Calculated properties

V2CN (P-6m2) | PET-OMat-S (machine-learned potential) | bulk elastic modulus: 246 GPa
Ca2Tl3Al (Cm) | DFT-PBEsol | bulk elastic modulus: 40 GPa
Al2SSe2 (Cm) | DFT-PBEsol | bulk elastic modulus: 32 GPa
In3GaAl2N6 (P3m1) | PET-OMAD-S (machine-learned potential) | bulk elastic modulus: 156 GPa